{"formula": "Zr2FeSe2S2", "sg": "Cm", "xc": "PBE", "d_min(Fe–first shell) [angstrom]": 2.224, "d_max from Fe to its first coordination shell [angstrom]": 2.468}
{"formula": "monoclinic FeCoNi", "sg": "P2/m", "xc": "PBE", "d_min(Fe–first shell) [angstrom]": 2.479, "d_max from Fe to its first coordination shell [angstrom]": 2.576}